Computed values

orthorhombic Cr-Ni-Ga compound CrNi2Ga2 in Cmmm
functional: DFT-r2SCAN
remark: the magnetic order is undecided
maximum local magnetic moment: 2.85 Bohr magnetons
μ_0M: 0.06 T
absolute spin polarisation at the Fermi level: 1 %

tetragonal yttrium copper aluminum phosphide (YCuAlP) in P4/nmm
functional: r2SCAN+rVV10
mean atomic volume: 19.0 Å³/atom

trigonal nickel carbide (Ni3C2) in P-3m1
functional: DFT-r2SCAN
formation energy per atom: 0.56 eV/atom

orthorhombic Mn2Ca2N3H in Cmcm
functional: DFT-r2SCAN
mean atomic volume: 12.1 Å³/atom

Au2TaF3 in P21/m, no spin
functional: DFT-r2SCAN
mass per unit volume: 10.25 g/cm^3
cohesive energy: 4.95 eV/atom
electronic density of states at the Fermi level N(E_F): 0.133 per eV per atom

triclinic CdOI2 in P-1, no spin
functional: r2SCAN+rVV10
computed direct band gap: 2.23 eV

AgMo6Te6 in C2/m
functional: r2SCAN+rVV10
net spin moment: 0.00 μ_B/atom

trigonal vanadium ditelluride in P-3m1
functional: r2SCAN+D4
formation energy per atom: -0.45 eV/atom

rhombohedral AgMgAc2SbAs2 in R3m
functional: r2SCAN+rVV10
bulk modulus: 62 GPa

cubic yttrium niobium carbide (YNb3C3) in Pm-3m
functional: DFT-r2SCAN
mass per unit volume: 6.93 g/cm^3
formation energy with respect to competing phases: 400 meV per atom
cohesive energy: 6.85 eV/atom
electronic density of states at the Fermi level N(E_F): 0.70 per eV per atom

α-aluminum arsenate
functional: diffusion Monte Carlo on cohesion (with LDA's fixed nodes)
DMC atomization energy per atom: 5.21 eV/atom

monoclinic copper manganese oxide (Cu5MnO4) in C2/m
functional: r2SCAN+U
maximum local magnetic moment: 3.36 Bohr magnetons
μ_0M: 0.00 T
E(lowest non-FM order) − E(FM): -30 meV per magnetic atom